Relaxed structures from a DFT study of the reaction O-Hf(NMe2)3* + OH → O-Hf(NMe2)2(OH)* + NMe2 (ligand's substitution by a radical; following O-H* + Hf(NMe2)4 → O-Hf(NMe2)3* + HNMe2; the grafted Hf is bonded to two O of the surface) on hydroxylated monoclinic HfO2(-111), with 2.3 terminal OH and 2.3 bridging OH per nm²

They can include metastable forms and reference structures, such as a clean host or a free molecule. Learned potentials proposed many of the starting structures, and made any amorphous part.

A slab (C6H30Hf37N3O79, net moment 1 μB), relaxed in r2SCAN+rVV10 with the first 45 atoms held:
155
Lattice="11.8704 0 0 -4.9449 11.0328 0 0 0 30" pbc="T T F"
H 5.751 0.775 6.004
H 0.148 4.439 6
H 6.411 8.122 6.001
O 6.536 0.742 6.556
O 0.933 4.409 6.553
O 7.196 8.091 6.554
H 7.313 2.317 6.789
H 1.708 5.995 6.787
H -3.897 9.674 6.787
O 7.827 3.063 7.194
O 2.221 6.74 7.193
O -3.384 10.418 7.194
O 10.59 0.437 7.717
O 4.985 4.115 7.717
O -0.62 7.793 7.717
O 4.18 0.523 7.891
O -1.425 4.201 7.891
O 4.84 7.878 7.891
O 1.743 1.992 8.309
Hf 9.5 2.307 8.263
O 8.008 5.67 8.308
Hf 3.895 5.984 8.263
O 2.403 9.348 8.307
Hf -1.71 9.662 8.263
Hf 6.26 0.164 8.485
O 8.253 0.694 8.528
Hf 3.756 2.563 8.468
Hf 0.655 3.841 8.484
O 2.648 4.372 8.528
Hf -1.849 6.241 8.467
Hf 6.92 7.519 8.484
O -2.957 8.05 8.527
Hf 4.416 9.918 8.467
Hf 0.508 0.409 8.787
Hf 6.774 4.087 8.787
Hf 1.168 7.764 8.787
O 5.817 2.116 9.188
O 0.213 5.793 9.187
O 6.478 9.47 9.187
O -0.556 2.245 9.378
O 5.71 5.923 9.378
O 0.104 9.6 9.378
O 8.502 3.201 9.728
O 2.897 6.879 9.728
O -2.708 10.556 9.728
O 3.705 2.747 10.432
O -1.906 6.455 10.433
O 4.347 10.128 10.439
O 6.62 0.148 10.812
O 1.011 3.817 10.775
O 7.273 7.514 10.804
O 0.211 0.299 10.94
O 6.476 3.972 10.943
O 0.863 7.662 10.944
Hf 5.514 1.964 11.292
Hf -0.114 5.651 11.283
Hf 6.111 9.361 11.338
Hf -0.271 2.27 11.531
Hf 5.995 5.964 11.537
O 4.225 0.416 11.63
O -1.385 4.093 11.592
O 4.874 7.76 11.608
Hf 0.396 9.646 11.591
O 9.628 1.69 11.687
Hf 8.51 3.494 11.746
O 4.014 5.354 11.659
Hf 2.897 7.174 11.743
O -1.586 9.032 11.689
Hf -2.684 10.842 11.748
Hf 2.763 3.795 11.956
Hf -2.85 7.468 11.984
Hf 8.409 0.096 12.051
O 8.034 5.489 12.345
O 1.785 1.776 12.354
O 2.414 9.149 12.375
O 7.244 1.941 12.543
O 1.616 5.623 12.491
O -3.971 9.314 12.529
O 4.573 3.011 12.832
O -1.058 6.651 12.848
O 5.192 10.333 12.879
O -0.245 2.59 13.546
O 5.978 6.204 13.574
O 0.339 9.9 13.632
O 8.786 3.572 13.887
O 3.189 7.152 13.877
O 2.436 3.688 14.039
O -2.383 10.859 13.99
O -3.161 7.353 14.106
O 3.081 10.997 14.163
Hf 1.46 1.689 14.474
Hf 7.729 5.37 14.484
Hf 2.099 9.029 14.5
Hf -3.723 9.306 14.73
O 5.599 1.431 14.825
Hf 7.609 1.946 14.802
Hf 4.508 3.262 14.777
O 0.013 5.064 14.777
Hf 2 5.596 14.764
Hf -1.078 6.819 14.811
O 6.229 8.742 14.763
O 0.233 0.114 14.947
Hf -1.279 3.465 14.995
O 6.524 3.791 15.035
Hf 4.968 7.146 15.032
O 0.913 7.422 15.03
Hf 5.09 10.562 15.092
Hf -0.601 10.939 15.165
O 9.657 1.67 15.32
O 4.057 5.254 15.433
O 3.254 1.775 15.508
O -1.465 8.859 15.483
O -2.353 5.322 15.557
O 3.851 8.876 15.567
O 0.399 2.697 16.094
O 6.675 6.396 16.115
O 1.126 10.068 16.109
H 0.935 3.447 16.462
H 7.173 7.149 16.49
H 1.68 10.824 16.465
O 7.424 1.256 16.726
O 1.759 4.952 16.724
O -3.757 8.788 16.757
H 8.267 1.012 17.133
H 2.617 4.86 17.149
O 5.232 10.649 17.091
H 1.539 0.344 17.287
H 10.751 0.314 17.42
Hf -2.002 8.835 17.458
N -1.344 10.852 17.555
H 1.149 6.739 17.723
H 2.58 1.674 17.778
N -0.925 7.023 17.789
H 0.655 8.433 17.771
C 2.397 0.606 17.912
H -0.557 4.969 17.929
H -2.274 5.441 18.035
H 5.05 1.289 18.084
C 0.421 7.433 18.161
C -1.26 5.721 18.313
C 4.703 0.298 18.403
H 0.616 10.663 18.359
H 2.12 0.427 18.96
H 7.568 7.637 19.109
H 0.554 7.419 19.252
H 4.369 0.384 19.446
H -1.16 5.712 19.411
N -2.443 8.475 19.581
C 8.275 7.684 19.937
H 8.568 6.661 20.219
H -0.649 9.206 20.378
C -1.51 8.6 20.664
H 7.766 8.12 20.807
H -1.147 7.613 20.996
H -1.986 9.068 21.536

A slab (C6H30Hf37N3O79, net moment 1 μB), relaxed in r2SCAN+rVV10 with the first 45 atoms held:
155
Lattice="11.8704 0 0 -4.9449 11.0328 0 0 0 30" pbc="T T F"
H 5.751 0.775 6.004
H 0.148 4.439 6
H 6.411 8.122 6.001
O 6.536 0.742 6.556
O 0.933 4.409 6.553
O 7.196 8.091 6.554
H 7.313 2.317 6.789
H 1.708 5.995 6.787
H -3.897 9.674 6.787
O 7.827 3.063 7.194
O 2.221 6.74 7.193
O -3.384 10.418 7.194
O 10.59 0.437 7.717
O 4.985 4.115 7.717
O -0.62 7.793 7.717
O 4.18 0.523 7.891
O -1.425 4.201 7.891
O 4.84 7.878 7.891
O 1.743 1.992 8.309
Hf 9.5 2.307 8.263
O 8.008 5.67 8.308
Hf 3.895 5.984 8.263
O 2.403 9.348 8.307
Hf -1.71 9.662 8.263
Hf 6.26 0.164 8.485
O 8.253 0.694 8.528
Hf 3.756 2.563 8.468
Hf 0.655 3.841 8.484
O 2.648 4.372 8.528
Hf -1.849 6.241 8.467
Hf 6.92 7.519 8.484
O -2.957 8.05 8.527
Hf 4.416 9.918 8.467
Hf 0.508 0.409 8.787
Hf 6.774 4.087 8.787
Hf 1.168 7.764 8.787
O 5.817 2.116 9.188
O 0.213 5.793 9.187
O 6.478 9.47 9.187
O -0.556 2.245 9.378
O 5.71 5.923 9.378
O 0.104 9.6 9.378
O 8.502 3.201 9.728
O 2.897 6.879 9.728
O -2.708 10.556 9.728
O 3.693 2.754 10.431
O -1.909 6.451 10.441
O 4.363 10.117 10.431
O 6.606 0.145 10.787
O 1.005 3.824 10.79
O 7.286 7.507 10.806
O 0.209 0.294 10.94
O 6.472 3.979 10.935
O 0.864 7.659 10.947
Hf 5.492 1.974 11.289
Hf -0.131 5.668 11.322
Hf 6.158 9.328 11.293
Hf -0.267 2.276 11.538
Hf 6.001 5.96 11.536
O 4.226 0.412 11.634
O -1.385 4.082 11.608
O 4.885 7.771 11.61
Hf 0.387 9.633 11.592
O 9.626 1.677 11.668
Hf 8.512 3.487 11.746
O 4.017 5.364 11.661
Hf 2.901 7.177 11.742
O -1.587 9.032 11.691
Hf -2.687 10.847 11.751
Hf 8.359 0.119 11.971
Hf 2.754 3.805 11.965
Hf -2.813 7.449 12.027
O 2.431 9.16 12.346
O 1.774 1.785 12.356
O 8.038 5.463 12.36
O 7.226 1.945 12.498
O 1.629 5.636 12.505
O -3.963 9.312 12.528
O 4.556 3.017 12.83
O 5.209 10.36 12.835
O -1.065 6.64 12.893
O -0.275 2.547 13.57
O 5.981 6.209 13.566
O 0.349 9.855 13.628
O 8.797 3.484 13.899
O 3.207 7.199 13.899
O 2.42 3.682 14.048
O -2.383 10.887 13.972
O -3.181 7.33 14.14
O 3.096 11.027 14.071
Hf 1.474 1.696 14.496
Hf 7.732 5.34 14.482
Hf 2.112 9.035 14.483
O 6.25 8.748 14.711
Hf -3.652 9.306 14.747
O 5.588 1.419 14.773
Hf 7.588 1.925 14.799
Hf 4.495 3.255 14.782
O 0 5.045 14.824
Hf 1.982 5.606 14.784
Hf 5.139 10.566 14.793
O 0.226 0.107 14.968
Hf -1.27 3.439 15.038
O 6.511 3.779 15.005
Hf -1.112 6.836 14.979
Hf 4.991 7.156 15.008
O 0.923 7.434 14.999
Hf -0.604 10.907 15.163
O 9.663 1.559 15.427
O 4.065 5.265 15.403
O 9.482 5.248 15.544
O -1.577 8.886 15.497
O 3.252 1.776 15.554
O 3.932 9.013 15.563
O 0.422 2.684 16.108
O 6.672 6.39 16.102
O 1.202 10.083 16.053
H 0.954 3.434 16.482
H 7.19 7.129 16.474
H 1.685 10.819 16.504
O 1.788 4.961 16.728
O -3.865 8.88 16.749
O 7.33 1.383 16.754
H 8.156 1.344 17.243
H 2.643 4.877 17.159
O -1.201 10.691 17.197
N -0.971 6.99 17.343
H 0.455 8.586 17.381
Hf -2.189 8.832 17.633
H 3.456 0.439 17.677
H -0.497 4.95 17.658
H 1.132 7.001 17.705
H -2.205 5.385 17.949
C 0.25 7.628 17.873
C -1.174 5.719 18.05
H 6.775 7.863 18.501
H 7.196 10.349 18.936
H 0.178 7.785 18.966
H -0.94 5.817 19.115
N -3.158 7.658 19.265
H 7.07 6.371 19.414
C 7.29 7.449 19.364
N -2.645 10.116 19.362
C -3.959 10.573 19.727
H 0.985 0.627 19.895
H -0.671 10.072 20.07
H 6.876 7.902 20.278
C -1.667 10.407 20.374
C -2.518 7.317 20.507
H -1.445 7.514 20.479
H 3.339 0.457 20.564
H -2.658 6.252 20.74
H -4.312 10.107 20.664
H -2.948 7.885 21.349
H -1.911 9.936 21.341

A slab (C4H24Hf37N2O79), relaxed in r2SCAN+rVV10 with the first 45 atoms held:
146
Lattice="11.8704 0 0 -4.9449 11.0328 0 0 0 30" pbc="T T F"
H 5.751 0.775 6.004
H 0.148 4.439 6
H 6.411 8.122 6.001
O 6.536 0.742 6.556
O 0.933 4.409 6.553
O 7.196 8.091 6.554
H 7.313 2.317 6.789
H 1.708 5.995 6.787
H -3.897 9.674 6.787
O 7.827 3.063 7.194
O 2.221 6.74 7.193
O -3.384 10.418 7.194
O 10.59 0.437 7.717
O 4.985 4.115 7.717
O -0.62 7.793 7.717
O 4.18 0.523 7.891
O -1.425 4.201 7.891
O 4.84 7.878 7.891
O 1.743 1.992 8.309
Hf 9.5 2.307 8.263
O 8.008 5.67 8.308
Hf 3.895 5.984 8.263
O 2.403 9.348 8.307
Hf -1.71 9.662 8.263
Hf 6.26 0.164 8.485
O 8.253 0.694 8.528
Hf 3.756 2.563 8.468
Hf 0.655 3.841 8.484
O 2.648 4.372 8.528
Hf -1.849 6.241 8.467
Hf 6.92 7.519 8.484
O -2.957 8.05 8.527
Hf 4.416 9.918 8.467
Hf 0.508 0.409 8.787
Hf 6.774 4.087 8.787
Hf 1.168 7.764 8.787
O 5.817 2.116 9.188
O 0.213 5.793 9.187
O 6.478 9.47 9.187
O -0.556 2.245 9.378
O 5.71 5.923 9.378
O 0.104 9.6 9.378
O 8.502 3.201 9.728
O 2.897 6.879 9.728
O -2.708 10.556 9.728
O 3.694 2.757 10.43
O -1.91 6.451 10.441
O 4.364 10.118 10.433
O 6.607 0.145 10.786
O 1.004 3.825 10.788
O 7.287 7.509 10.806
O 0.209 0.292 10.941
O 6.472 3.98 10.936
O 0.864 7.66 10.946
Hf 5.492 1.975 11.289
Hf -0.131 5.667 11.32
Hf 6.158 9.329 11.295
Hf -0.268 2.275 11.536
Hf 6.001 5.962 11.538
O 4.223 0.414 11.628
O -1.385 4.082 11.61
O 4.886 7.772 11.609
Hf 0.388 9.635 11.587
O 9.625 1.675 11.666
Hf 8.511 3.486 11.747
O 4.019 5.365 11.663
Hf 2.902 7.178 11.743
O -1.586 9.034 11.696
Hf -2.688 10.848 11.752
Hf 8.358 0.117 11.974
Hf 2.754 3.806 11.963
Hf -2.814 7.45 12.028
O 2.433 9.158 12.348
O 1.773 1.787 12.352
O 8.035 5.465 12.363
O 7.226 1.943 12.496
O 1.629 5.637 12.503
O -3.965 9.309 12.537
O 4.556 3.02 12.828
O 5.211 10.358 12.843
O -1.065 6.639 12.887
O -0.28 2.531 13.569
O 5.978 6.216 13.569
O 0.368 9.886 13.617
O 8.794 3.479 13.896
O 3.205 7.2 13.902
O 2.419 3.683 14.044
O -2.392 10.896 13.969
O -3.173 7.327 14.144
O 3.093 11.026 14.075
Hf 1.469 1.697 14.495
Hf 7.728 5.341 14.487
Hf 2.108 9.038 14.488
O 6.252 8.75 14.733
O 5.589 1.426 14.762
Hf 7.588 1.926 14.8
Hf 4.495 3.262 14.779
O -0.003 5.04 14.801
Hf 1.981 5.605 14.78
Hf -3.656 9.297 14.755
Hf 5.138 10.568 14.802
O 0.232 0.098 14.993
Hf -1.272 3.433 15.035
O 6.51 3.782 15.004
Hf -1.108 6.82 14.967
Hf 4.99 7.154 15.02
O 0.92 7.432 15.002
Hf -0.604 10.921 15.143
O 9.661 1.558 15.426
O 4.058 5.266 15.405
O -1.518 8.913 15.43
O 3.251 1.784 15.549
O 9.485 5.234 15.539
O 3.926 9.015 15.562
O 0.417 2.689 16.102
O 6.672 6.388 16.103
O 1.171 10.077 16.066
H 0.943 3.446 16.479
H 7.186 7.126 16.493
H 1.662 10.813 16.512
O 7.319 1.374 16.746
O 1.761 4.949 16.718
O -3.798 8.767 16.755
H 2.601 4.866 17.179
O -1.259 10.767 17.218
H 8.129 1.34 17.263
N -1.034 6.98 17.342
H 0.491 8.483 17.419
Hf -2.072 8.871 17.546
H 3.373 0.555 17.608
H 1.059 6.854 17.721
H -2.444 5.507 17.893
C 0.221 7.533 17.902
H -0.748 4.988 18.006
C -1.439 5.829 18.158
H 0.13 7.682 18.988
H -1.419 6.086 19.225
H 7.492 8.285 19.459
N -2.406 9.004 19.565
H -0.529 9.827 20.045
C -3.654 8.628 20.202
C -1.452 9.502 20.534
H -4.101 9.476 20.74
H 8.361 7.819 20.933
H -1.854 10.364 21.087
H -1.184 8.737 21.279

A slab (C4H24Hf37N2O79), relaxed in r2SCAN+rVV10 with the first 45 atoms held:
146
Lattice="11.8704 0 0 -4.9449 11.0328 0 0 0 30" pbc="T T F"
H 5.751 0.775 6.004
H 0.148 4.439 6
H 6.411 8.122 6.001
O 6.536 0.742 6.556
O 0.933 4.409 6.553
O 7.196 8.091 6.554
H 7.313 2.317 6.789
H 1.708 5.995 6.787
H -3.897 9.674 6.787
O 7.827 3.063 7.194
O 2.221 6.74 7.193
O -3.384 10.418 7.194
O 10.59 0.437 7.717
O 4.985 4.115 7.717
O -0.62 7.793 7.717
O 4.18 0.523 7.891
O -1.425 4.201 7.891
O 4.84 7.878 7.891
O 1.743 1.992 8.309
Hf 9.5 2.307 8.263
O 8.008 5.67 8.308
Hf 3.895 5.984 8.263
O 2.403 9.348 8.307
Hf -1.71 9.662 8.263
Hf 6.26 0.164 8.485
O 8.253 0.694 8.528
Hf 3.756 2.563 8.468
Hf 0.655 3.841 8.484
O 2.648 4.372 8.528
Hf -1.849 6.241 8.467
Hf 6.92 7.519 8.484
O -2.957 8.05 8.527
Hf 4.416 9.918 8.467
Hf 0.508 0.409 8.787
Hf 6.774 4.087 8.787
Hf 1.168 7.764 8.787
O 5.817 2.116 9.188
O 0.213 5.793 9.187
O 6.478 9.47 9.187
O -0.556 2.245 9.378
O 5.71 5.923 9.378
O 0.104 9.6 9.378
O 8.502 3.201 9.728
O 2.897 6.879 9.728
O -2.708 10.556 9.728
O 3.695 2.755 10.429
O -1.909 6.455 10.44
O 4.365 10.123 10.434
O 6.61 0.144 10.787
O 1.004 3.825 10.786
O 7.287 7.511 10.806
O 0.208 0.292 10.941
O 6.473 3.981 10.936
O 0.864 7.661 10.945
Hf 5.495 1.973 11.287
Hf -0.132 5.667 11.32
Hf 6.156 9.33 11.295
Hf -0.269 2.276 11.537
Hf 6.002 5.963 11.538
O 4.225 0.413 11.626
O -1.388 4.082 11.602
O 4.885 7.771 11.604
Hf 0.389 9.635 11.587
O 9.625 1.676 11.674
Hf 8.509 3.487 11.748
O 4.02 5.362 11.664
Hf 2.903 7.175 11.741
O -1.584 9.035 11.699
Hf -2.688 10.848 11.752
Hf 8.357 0.119 11.983
Hf 2.752 3.805 11.958
Hf -2.813 7.451 12.028
O 1.774 1.786 12.349
O 2.435 9.155 12.347
O 8.036 5.468 12.361
O 7.225 1.944 12.5
O 1.629 5.636 12.501
O -3.964 9.31 12.536
O 4.554 3.012 12.824
O 5.205 10.352 12.846
O -1.065 6.638 12.888
O -0.268 2.554 13.564
O 5.981 6.222 13.569
O 0.376 9.892 13.62
O 8.793 3.493 13.898
O 3.209 7.196 13.898
O 2.422 3.685 14.039
O -2.385 10.898 13.967
O -3.168 7.33 14.146
O 3.08 11.02 14.088
Hf 1.467 1.7 14.491
Hf 7.732 5.344 14.487
Hf 2.12 9.029 14.48
O 6.259 8.746 14.742
O 5.593 1.433 14.797
Hf 7.61 1.933 14.813
Hf 4.494 3.265 14.77
O -0.001 5.042 14.804
Hf 1.982 5.604 14.78
Hf -3.653 9.298 14.757
Hf 5.137 10.566 14.806
O 0.237 0.099 14.98
Hf -1.272 3.432 15.041
O 6.504 3.788 14.992
Hf -1.106 6.82 14.97
Hf 4.994 7.153 15.024
O 0.923 7.432 15.001
Hf -0.602 10.923 15.136
O 9.681 1.541 15.358
O 4.059 5.265 15.407
O -1.505 8.919 15.431
O 9.488 5.237 15.54
O 3.247 1.786 15.551
O 3.926 9.004 15.562
O 0.419 2.687 16.101
O 6.674 6.386 16.109
O 1.184 10.07 16.075
H 0.944 3.442 16.481
H 7.188 7.121 16.501
H 1.714 10.738 16.549
O 1.764 4.942 16.717
O 7.454 1.586 16.796
O -3.784 8.783 16.758
H 2.605 4.864 17.176
O -1.23 10.787 17.229
H 6.661 1.856 17.266
N -1.036 6.985 17.342
H 0.515 8.459 17.418
H 3.303 0.564 17.547
Hf -2.056 8.884 17.545
H 1.05 6.821 17.739
H -2.472 5.536 17.89
C 0.225 7.519 17.908
H -0.788 4.992 18.023
C -1.465 5.846 18.162
H 0.129 7.681 18.991
H -1.451 6.11 19.228
H 7.554 8.189 19.463
N -2.379 8.999 19.566
H -0.533 9.888 20.043
C -3.603 8.554 20.206
C -1.435 9.514 20.536
H -4.087 9.369 20.762
H -3.412 7.74 20.92
H -1.866 10.345 21.114
H -1.126 8.743 21.258

A slab (C4H24Hf37N2O79), relaxed in r2SCAN+rVV10 with the first 45 atoms held:
146
Lattice="11.8704 0 0 -4.9449 11.0328 0 0 0 30" pbc="T T F"
H 5.751 0.775 6.004
H 0.148 4.439 6
H 6.411 8.122 6.001
O 6.536 0.742 6.556
O 0.933 4.409 6.553
O 7.196 8.091 6.554
H 7.313 2.317 6.789
H 1.708 5.995 6.787
H -3.897 9.674 6.787
O 7.827 3.063 7.194
O 2.221 6.74 7.193
O -3.384 10.418 7.194
O 10.59 0.437 7.717
O 4.985 4.115 7.717
O -0.62 7.793 7.717
O 4.18 0.523 7.891
O -1.425 4.201 7.891
O 4.84 7.878 7.891
O 1.743 1.992 8.309
Hf 9.5 2.307 8.263
O 8.008 5.67 8.308
Hf 3.895 5.984 8.263
O 2.403 9.348 8.307
Hf -1.71 9.662 8.263
Hf 6.26 0.164 8.485
O 8.253 0.694 8.528
Hf 3.756 2.563 8.468
Hf 0.655 3.841 8.484
O 2.648 4.372 8.528
Hf -1.849 6.241 8.467
Hf 6.92 7.519 8.484
O -2.957 8.05 8.527
Hf 4.416 9.918 8.467
Hf 0.508 0.409 8.787
Hf 6.774 4.087 8.787
Hf 1.168 7.764 8.787
O 5.817 2.116 9.188
O 0.213 5.793 9.187
O 6.478 9.47 9.187
O -0.556 2.245 9.378
O 5.71 5.923 9.378
O 0.104 9.6 9.378
O 8.502 3.201 9.728
O 2.897 6.879 9.728
O -2.708 10.556 9.728
O 3.694 2.756 10.43
O -1.91 6.451 10.441
O 4.364 10.118 10.433
O 6.607 0.145 10.786
O 1.004 3.825 10.788
O 7.287 7.509 10.806
O 0.209 0.292 10.941
O 6.472 3.98 10.936
O 0.863 7.66 10.946
Hf 5.492 1.975 11.289
Hf -0.131 5.667 11.32
Hf 6.158 9.329 11.295
Hf -0.268 2.275 11.536
Hf 6.001 5.962 11.538
O 4.223 0.414 11.628
O -1.385 4.082 11.61
O 4.886 7.772 11.61
Hf 0.388 9.635 11.587
O 9.625 1.675 11.665
Hf 8.511 3.486 11.747
O 4.019 5.365 11.664
Hf 2.902 7.178 11.744
O -1.586 9.034 11.696
Hf -2.688 10.848 11.752
Hf 8.358 0.117 11.974
Hf 2.754 3.806 11.963
Hf -2.814 7.45 12.028
O 2.433 9.157 12.348
O 1.773 1.787 12.352
O 8.035 5.465 12.363
O 7.226 1.943 12.496
O 1.629 5.637 12.503
O -3.965 9.309 12.536
O 4.556 3.02 12.828
O 5.211 10.358 12.842
O -1.066 6.639 12.888
O -0.28 2.531 13.568
O 5.978 6.216 13.57
O 0.368 9.886 13.617
O 8.793 3.48 13.896
O 3.205 7.2 13.902
O 2.418 3.683 14.043
O -2.392 10.896 13.969
O -3.173 7.327 14.145
O 3.094 11.026 14.075
Hf 1.469 1.697 14.495
Hf 7.728 5.341 14.487
Hf 2.108 9.037 14.489
O 6.251 8.75 14.732
O 5.589 1.426 14.761
Hf 7.588 1.925 14.8
Hf 4.495 3.262 14.78
O -0.003 5.04 14.801
Hf 1.981 5.605 14.781
Hf -3.657 9.297 14.756
Hf 5.137 10.568 14.802
O 0.231 0.099 14.991
Hf -1.273 3.433 15.035
O 6.51 3.782 15.004
Hf -1.109 6.82 14.968
Hf 4.99 7.154 15.02
O 0.919 7.432 15.004
Hf -0.604 10.921 15.143
O 9.661 1.558 15.426
O 4.058 5.266 15.406
O -1.518 8.914 15.43
O 3.251 1.785 15.549
O 9.485 5.234 15.539
O 3.926 9.015 15.562
O 0.417 2.689 16.102
O 6.672 6.389 16.103
O 1.171 10.077 16.066
H 0.942 3.446 16.479
H 7.186 7.126 16.493
H 1.662 10.813 16.512
O 7.318 1.373 16.746
O 1.76 4.948 16.719
O -3.798 8.773 16.755
H 2.6 4.866 17.179
O -1.257 10.767 17.217
H 8.127 1.34 17.264
N -1.039 6.98 17.344
H 0.488 8.48 17.426
Hf -2.071 8.873 17.546
H 3.378 0.554 17.612
H 1.054 6.848 17.721
H -2.459 5.516 17.89
C 0.218 7.528 17.905
H -0.768 4.987 18.017
C -1.454 5.833 18.161
H 0.128 7.674 18.992
H -1.439 6.094 19.227
H 7.495 8.293 19.465
N -2.402 9.01 19.565
H -0.523 9.831 20.039
C -3.649 8.634 20.206
C -1.447 9.513 20.531
H -4.094 9.483 20.747
H -3.503 7.824 20.936
H -1.847 10.381 21.076
H -1.182 8.754 21.282

A slab (C6H30Hf37N3O79, net moment 1 μB), relaxed in r2SCAN+rVV10 with the first 45 atoms held:
155
Lattice="11.8704 0 0 -4.9449 11.0328 0 0 0 30" pbc="T T F"
H 5.751 0.775 6.004
H 0.148 4.439 6
H 6.411 8.122 6.001
O 6.536 0.742 6.556
O 0.933 4.409 6.553
O 7.196 8.091 6.554
H 7.313 2.317 6.789
H 1.708 5.995 6.787
H -3.897 9.674 6.787
O 7.827 3.063 7.194
O 2.221 6.74 7.193
O -3.384 10.418 7.194
O 10.59 0.437 7.717
O 4.985 4.115 7.717
O -0.62 7.793 7.717
O 4.18 0.523 7.891
O -1.425 4.201 7.891
O 4.84 7.878 7.891
O 1.743 1.992 8.309
Hf 9.5 2.307 8.263
O 8.008 5.67 8.308
Hf 3.895 5.984 8.263
O 2.403 9.348 8.307
Hf -1.71 9.662 8.263
Hf 6.26 0.164 8.485
O 8.253 0.694 8.528
Hf 3.756 2.563 8.468
Hf 0.655 3.841 8.484
O 2.648 4.372 8.528
Hf -1.849 6.241 8.467
Hf 6.92 7.519 8.484
O -2.957 8.05 8.527
Hf 4.416 9.918 8.467
Hf 0.508 0.409 8.787
Hf 6.774 4.087 8.787
Hf 1.168 7.764 8.787
O 5.817 2.116 9.188
O 0.213 5.793 9.187
O 6.478 9.47 9.187
O -0.556 2.245 9.378
O 5.71 5.923 9.378
O 0.104 9.6 9.378
O 8.502 3.201 9.728
O 2.897 6.879 9.728
O -2.708 10.556 9.728
O 3.705 2.747 10.432
O -1.906 6.455 10.433
O 4.347 10.128 10.439
O 6.62 0.148 10.812
O 1.011 3.817 10.775
O 7.273 7.514 10.805
O 0.212 0.299 10.94
O 6.476 3.973 10.943
O 0.863 7.662 10.944
Hf 5.514 1.964 11.292
Hf -0.114 5.651 11.284
Hf 6.111 9.361 11.338
Hf -0.271 2.27 11.531
Hf 5.996 5.964 11.537
O 4.225 0.416 11.63
O -1.385 4.093 11.591
O 4.874 7.76 11.608
Hf 0.396 9.646 11.59
O 9.628 1.69 11.687
Hf 8.51 3.494 11.746
O 4.014 5.354 11.659
Hf 2.897 7.174 11.743
O -1.586 9.032 11.69
Hf -2.684 10.842 11.748
Hf 2.762 3.795 11.956
Hf -2.849 7.468 11.984
Hf 8.41 0.096 12.051
O 8.034 5.489 12.345
O 1.785 1.776 12.354
O 2.414 9.149 12.375
O 7.244 1.94 12.543
O 1.616 5.623 12.491
O -3.971 9.314 12.529
O 4.573 3.011 12.833
O -1.058 6.651 12.849
O 5.192 10.333 12.879
O -0.245 2.591 13.546
O 5.978 6.203 13.574
O 0.339 9.901 13.632
O 8.785 3.571 13.887
O 3.19 7.152 13.877
O 2.436 3.689 14.04
O -2.383 10.861 13.989
O -3.161 7.353 14.107
O 3.08 10.997 14.163
Hf 1.46 1.689 14.474
Hf 7.729 5.37 14.484
Hf 2.099 9.029 14.5
Hf -3.722 9.306 14.729
O 5.599 1.432 14.824
Hf 7.609 1.946 14.802
Hf 4.508 3.262 14.777
O 0.013 5.064 14.778
Hf 2 5.596 14.764
Hf -1.079 6.819 14.813
O 6.229 8.742 14.763
O 0.233 0.114 14.947
Hf -1.279 3.465 14.995
O 6.525 3.791 15.035
Hf 4.968 7.145 15.032
O 0.913 7.422 15.031
Hf 5.09 10.562 15.092
Hf -0.601 10.939 15.163
O 9.657 1.669 15.32
O 4.057 5.254 15.433
O 3.254 1.775 15.509
O -1.466 8.862 15.479
O -2.353 5.32 15.557
O 3.85 8.877 15.568
O 0.398 2.697 16.094
O 6.675 6.396 16.115
O 1.124 10.068 16.109
H 0.935 3.448 16.462
H 7.173 7.15 16.488
H 1.68 10.824 16.464
O 7.425 1.255 16.726
O 1.759 4.952 16.725
O -3.758 8.791 16.755
H 8.268 1.01 17.131
O 5.234 10.652 17.091
H 2.616 4.86 17.152
H 1.536 0.34 17.299
H 10.752 0.321 17.413
Hf -2.002 8.836 17.454
N -1.345 10.852 17.564
H 1.148 6.747 17.724
H 2.578 1.675 17.777
N -0.928 7.02 17.779
H 0.647 8.438 17.767
C 2.396 0.607 17.919
H -0.552 4.968 17.929
H -2.271 5.433 18.029
H 5.049 1.293 18.078
C 0.414 7.437 18.158
C -1.258 5.718 18.307
C 4.705 0.304 18.403
H 0.619 10.67 18.359
H 2.123 0.435 18.97
H 7.566 7.618 19.088
H 0.542 7.423 19.25
H 4.375 0.396 19.447
H -1.159 5.716 19.405
N -2.454 8.467 19.572
C 8.268 7.667 19.921
H 8.567 6.645 20.2
H -0.678 9.226 20.381
C -1.527 8.6 20.659
H 7.752 8.096 20.79
H -1.146 7.616 20.98
H -2.015 9.047 21.536
